Calculated properties

Task: estimate the LDA result for NaPbIrH6 (space group P3m1).
Answer: second-order elastic constant C13 13.23 GPa, second-order elastic constant C33 31.05 GPa, second-order elastic constant C44 1.40 GPa and VRH Poisson's ratio 0.372